Computed values

Within CHGNet 0.3.0 (machine-learned potential), L12 Fe3Pt (Pm-3m, No. 221) (-1% (001) biaxial strain) (remark: without LO-TO splitting) is found to have a highest zone-center phonon of 122 cm⁻¹.
Within LAK, rhombohedral indium(III) oxide (R3m, No. 160) (remark: doubtful: it includes the strain energy of another functional's geometry) is found to have an energy relative to the R-3c structure of 75.88 meV/atom.
Within DFT (PBE), tetragonal Ba2Co6P5 (I4/mmm, No. 139) is found to have a formation energy of -0.79 eV per atom.
Within DFT (PBE), orthorhombic TiTaO4 (Cmmm, No. 65) is found to have a magnetic moment of 0.12 μB per atom.
trigonal Cd3Hg3S5Se (P3m1, No. 156) was studied in PET-OMAD-S (machine-learned potential), where its volume equals 25.6 Å³ per atom.
Within DFT (PBE), cubic Mn6AlGaC2 (Fm-3m, No. 225) (+0.8% axial strain in the [111] direction) is found to have a volume of 11.1 Å³ per atom.
perovskite SrVO3 was studied in PBE+U, where its calculated band gap equals 0.00 eV.
Within DFT (PBE), wurtzite magnesia (+0.75% (0001) biaxial strain) is found to have a lowest optical phonon at the zone centre (negative if imaginary) of 193.7 cm⁻¹, a mean electronic relative permittivity of 2.989, a long-wavelength refractive index (mean over directions) of 1.729 and a birefringence (extraordinary less ordinary index) of 0.032. In the lab, unstrained MgO (Fm-3m) shows an electronic permittivity of 3 (from n squared) and a refractive index of 1.7 (at 2200 nm, 298 K).
SnSiO4 (P2) (-3% uniaxial strain along [010]) was studied in PET-OMAD-S+D3(BJ) (machine-learned potential), where its energy relative to the unstrained cell equals 0.819 meV/atom and its uniaxial stress, positive in tension equals -0.671 GPa.
monoclinic Y6ScAlN8 (P2/m, No. 10) (+1.5% axial strain in the [100] direction) was studied in DFT (PBEsol), where its lattice constant a equals 5.902 Å, its lattice constant b equals 3.326 Å, its lattice constant c equals 11.00 Å, its density equals 5.597 g/cm³, its mean distance to the nearest neighbour equals 2.333 Å and its shortest distance from Sc to its first shell of neighbours equals 2.269 Å.
An isolated sheet of HfSSe (+0.8% equibiaxial in-plane strain) was studied in DFT (PBEsol), where its energy relative to the unstrained cell equals 1.311 meV/atom and its mean in-plane stress, positive in tension equals 0.716 N/m.
orthorhombic Li12Mn4SO11 (Amm2, No. 38) (+3% (010) biaxial strain) was studied in DFT (PBEsol) (remark: not the ground state), where its lattice constant a equals 3.668 Å, its lattice constant b equals 12.61 Å, its lattice constant c equals 13.28 Å, its density equals 2.765 g/cm³, its mean distance to the nearest neighbour equals 1.904 Å and its shortest distance from S to its first shell of neighbours equals 2.230 Å.